Computed values

When the (100) surface plane of orthorhombic PdSe$_2$ (12.6 Å thick film) is calculated with DFT (PBEsol) (remark: doubtful: it includes the strain energy of another functional's geometry), the surface energy σ is 0.50 J m⁻².

When the (11$\bar{2}$0) surface plane of YNaF$_4$ in R$\bar{3}$m (5.7 Å thick film) is calculated with DFT (PBE) (remark: doubtful: it includes the strain energy of another functional's geometry), the surface energy σ is 0.43 J m⁻².

When the (001) surface of rock-salt HfN in Fm-3m (6.7 Å film) is calculated with DFT (PBEsol), the surface energy σ is 1.72 J m⁻².

We ran DFT (PBE) on the (110) surface of MgTe in F-43m (11.5 Å film) and found that its surface energy σ is 0.32 J m⁻².

We ran revPBE on the (111) surface of antifluorite Mg2Sn in Fm-3m (11.8 Å film) (remark: doubtful: it includes the strain energy of another functional's geometry) and found that its surface energy σ is 0.43 J m⁻².

We ran PET-MAD-S 1.6 (machine-learned potential) on the (11$\bar{2}$0) surface plane of Al$_2$Ga$_2$C$_3$ in R$\bar{3}$m (6.7 Å thick film) and found that its surface energy σ is 1.78 J m⁻².

We ran r2SCAN meta-GGA on the (100) surface plane of Ag$_2$GeS$_3$ in Cmc2$_1$ (5.8 Å thick film) (remark: doubtful: it includes the strain energy of another functional's geometry) and found that its surface energy σ is 0.20 J m⁻².

When the (010) surface of TaAl in Cmmm (6.3 Å film) is calculated with PET-OMat-S (machine-learned potential), the surface energy σ is 1.95 J m⁻².